Simulation summary

Formula & Space group & Case & Method & Remark & Result \\
\hline
RuAl & Pm-3m & rearranged defect that began as N on Al's site & DFT-PBEsol & not checked against measurements; a host atom left its site as it relaxed & formation energy relative to that of N's most stable site (extreme Ru-rich limit, where a native defect costs no energy) 1.52 eV; formation energy relative to that of N's most stable site (extreme Al-rich limit, where a native defect costs no energy) 2.65 eV; formation energy relative to that of N's most stable site (chemical potentials midway between their two extremes) 2.08 eV \\
Cu2Al3 & P-3m1 & off-center N on Cu's site & DFT-r2SCAN & not checked against measurements; a lower pair with a displaced host atom isn't counted & formation energy relative to that of N's most stable site (extreme Cu-rich limit, where a native defect costs no energy) 0.08 eV \\
OsAl & Pm3̄m & vacancy on the osmium sublattice next to a nitrogen interstitial defect (V_Os–Nᵢ) & DFT-PBEsol & not checked against measurements; a lower pair with a displaced host atom isn't counted & formation energy relative to that of N's most stable site (extreme Os-rich limit, where a native defect costs no energy) 1.52 eV; formation energy relative to that of N's most stable site (extreme Al-rich limit, where a native defect costs no energy) 0.44 eV; formation energy relative to that of N's most stable site (chemical potentials midway between their two extremes) 0.98 eV \\
CuAl & C2/m & vacancy on the aluminum sublattice next to a nitrogen interstitial defect (V_Al–Nᵢ), Al(4i) vacancy, first neighbor Cu at 2.50 Å, β = 125° & DFT-r2SCAN & not checked against measurements; a lower pair with a displaced host atom isn't counted; only metastable, as the same atoms are lower as a pair & formation energy relative to that of N's most stable site (extreme Cu-rich limit, where a native defect costs no energy) 1.69 eV; formation energy relative to that of N's most stable site (extreme Al-rich limit, where a native defect costs no energy) 2.60 eV; formation energy relative to that of N's most stable site (chemical potentials midway between their two extremes) 2.15 eV \\